First-principles data

formula, symmetry, system, method, "r_min(Co–Se), charge state q = 0 [Å]", off-center displacement of Co (charge state 0) [Å]
ordered Mg0.5Zn0.5Se, No. 115, "cobalt substituting for magnesium, alloy with ordered site occupancies", DD-RSH-CAM, 2.51, 0.01